At the LC-ωPBE-D3(BJ)/SMD//B3LYP-D4 level, Si-Si oxidation in SiH(SiH3)F-SiH3 (Si cluster model) by aqueous H2O2 + HF (1 mol dm⁻³ preassociated etchant, 3 further water molecules treated explicitly, oxidation in more than one elementary step) (remark: this method missed its lab check; the change with temperature is unreliable) shows a log₁₀(k_TST/s⁻¹) per bond (80 °C, [preassociated etchant] = 1 M) of -3.1. According to r2SCAN+rVV10, the etch step (*Ge)2GeBr2 → the surface without it + GeBr2(g) (GeBr2 leaving; once the site has reacted with 1 HBr) on Ge(111):Br (1 Br per top Ge) (1.25 nm² surface cell) (remark: includes the relief of any strain from the step before; includes the strain of a crowded layer) has a zero-point vibrational energy correction to the reaction energy, products at infinite separation of -0.07 eV.